Simulation summary

[vdW-DF-cx] ScHfN [P3m1], (11-20) surface plane, 8.0 Å thick film (remark: doubtful: it includes the strain energy of another functional's geometry): γ_surf = 2.16 J/m²
[PBEsol] α-Ga2O3 [R-3c], (0001) surface, 4.5 Å film: γ_surf = 1.19 J/m²
[r2SCAN] Ba2Sr2Ca3 [P-1], (010) surface, 17.0 Å film: γ_surf = 0.45 J/m²
[PET-OMat-S (machine-learned potential)] Ni4Au3 [I4/mmm], (001) surface plane, 12.1 Å thick film: γ_surf = 0.83 J/m²
[PBEsol] SrPtIn4 [Cmcm], (110) surface plane, 4.4 Å thick film: γ_surf = 0.87 J/m²
[PBEsol] RuRh2Pd [R-3m], (11-20) surface plane, 9.4 Å thick film: γ_surf = 2.76 J/m²
[HSE12s] Ca2Ag6Zn [P-3m1], (10-10) surface plane, 10.1 Å thick film (remark: doubtful: it includes the strain energy of another functional's geometry): γ_surf = 0.72 J/m²
[PET-MAD-S 1.6 (machine-learned potential)] Nb2Sn3 [Cmce], (001) surface plane, 10.6 Å thick film: γ_surf = 1.57 J/m²
[PBEsol] MgSc3Zn [Cmcm], (010) surface plane, 9.5 Å thick film: γ_surf = 1.40 J/m²
[r2SCAN] KNCO [R3m], (11-20) surface plane, 12.5 Å thick film: γ_surf = 0.19 J/m²
[MEAM (force field)] Pt2Ni [I4/mmm], (001) surface plane, 5.5 Å thick film: γ_surf = 2.02 J/m²
[HSE06] IrIn2O6 [P42/mnm], (001) surface plane, 4.9 Å thick film (remark: doubtful: it includes the strain energy of another functional's geometry): γ_surf = 1.67 J/m²